Calculations on SrNi3Sn2 (P63/mmc) with DFT (r2SCAN) yield an interband ε2 (0.5 eV) of 30, an interband ε2 (0.75 eV) of 21, an interband ε2 (1 eV) of 19, an interband ε2 (1.25 eV) of 15, an interband ε2 (1.5 eV) of 14 and an interband ε2 (2 eV) of 9.9.
Calculations on La2YSi2 (P4/mbm) with DFT (r2SCAN) yield a colour CIELAB (L*) of 75, a colour CIELAB (a*) of -2, a colour CIELAB (b*) of 7 and a colour CIELAB (C*) of 8.